{"formula": "Ag2AuCoO4", "sg": "#6", "case": "on the lattice of Na2AuCoO4", "xc": "DFT (LDA)", "maximum local spin moment [μB]": 1.432}